Computed values

Formula, Symmetry, Case, Functional, Result
La2Pt3Ge, P63/mmc, -, r2SCAN, density 12.96 g cm⁻³; ΔE vs. competing phases 104 meV/atom; energy of cohesion 5.88 eV/atom; Fermi-level density of states 0.43 per eV per atom
Ni2MnF6, P-421m, -, r²SCAN+U, net magnetic moment μ 0.00 μ_B/atom
S2 Tl1 Y1, "R-3m, #166", -, r²SCAN+rVV10, average volume per atom 25.8 A^3/atom
In1 Pd2 Sr2, "C2/c, #15", -, r2SCAN, net magnetic moment μ 0.00 μ_B/atom
B4 Gd1 Ni1, "Cmmm, #65", -, r2SCAN, calculated energy gap 0.00 eV
MnPd2Cl6, P-31m, -, r²SCAN+U+rVV10, average volume per atom 22.1 A^3/atom
K3NbS4, I-43m, -, HSE06, calculated energy gap 3.12 eV
H1 Na1 Se2 V2, "C2/m, #12", -, r²SCAN+rVV10, ΔHf -0.90 eV/atom
Ba1 F1 Ru1 Sb1, "P4/mmm, #123", -, r2SCAN, density 6.87 g cm⁻³; ΔE vs. competing phases 24 meV/atom; energy of cohesion 4.85 eV/atom; Fermi-level density of states 0.28 per eV per atom
Au1 Pd2 Zn1, "P4/mmm, #123", -, r2SCAN, density 13.10 g cm⁻³; ΔE vs. competing phases -30 meV/atom; energy of cohesion 3.68 eV/atom; Fermi-level density of states 0.24 per eV per atom
Te6ICl2, C2/m, -, r²SCAN+rVV10, net magnetic moment μ 0.00 μ_B/atom
Ca2 I6 Th1, "C2/m, #12", -, r²SCAN+rVV10, net magnetic moment μ 0.00 μ_B/atom
As4 Ca3 Pd4, "Pmmm, #47", -, r2SCAN, ΔHf -0.96 eV/atom
Fe1 O3 Zn1, "P-1, #2", -, r2SCAN, largest site-resolved magnetic moment 2.96 μB; saturation magnetic polarisation Js 0.00 T; energy of the lowest non-ferromagnetic order relative to the ferromagnetic state -97 meV per magnetic atom
Ga1 Hg1 Na2, "F-43m, #216", -, r2SCAN, net magnetic moment μ 0.00 μ_B/atom
Br3 Cu2 Rb1, "Cmcm, #63", compare: mixture, PBE, PBE band gap 1.65 eV